Compound & Symmetry & Case & Theory & EA [eV] \\
\hline
LaZnPO & P4/nmm & (101) surface, 7.3 Å film & HSE06 & 1.29 \\